Computed values

WC run on Li4NCl [R-3m] finished: calculated energy gap = 1.72 eV
GGA-PBEsol run on orthorhombic In3AsSb2 [Imm2], +1.5% uniaxial strain along [100] (remark: doubtful: the gap is so narrow that the bands may be crossed or inverted) finished: calculated energy gap = 0.02 eV
GGA-PBE run on orthorhombic TaNiGe2Si2 [F222] finished: calculated energy gap = 0.00 eV
GGA-PBEsol run on tetragonal SMoO6 [P4/mmm] finished: calculated energy gap = 0.00 eV
r²SCAN+D3(BJ) run on InAlAsP [Pmn21] finished: calculated energy gap = 1.80 eV
HSE03 run on cubic NaBr [Fm-3m], on the lattice of AgBr finished: calculated energy gap = 5.46 eV; vs measured: unstrained NaBr (Fm-3m): band gap = 7.7 eV (single crystal)
HSE06@PBE run on ordered Hf0.5Zr0.5S2, sheet, +3.6% uniaxial strain along a shortest lattice vector, other dimensions held finished: calculated energy gap = 2.30 eV
r²SCAN run on Co3NiSi4 [R3], +3% biaxial strain in the (0001) plane, other dimensions held finished: calculated energy gap = 0.00 eV